At the HSE06 on r2SCAN geometries level, an O atom (bonded to 1 In and 2 Ga; 3.20 Å from the defect) at an O vacancy (charge 0; the missing O was bonded to 1 In, 2 Ga and 1 Zn; nearest metals Ga at 1.6 Å, In at 2.1 Å, Ga at 2.2 Å, Zn at 2.5 Å and Ga at 2.9 Å) in low-density amorphous InGaZnO₄ (4.75 g/cm³) (remark: such values missed their lab check; a learned potential made the glass) shows a quadrupole coupling C_Q of ¹⁷O of 5.25 MHz.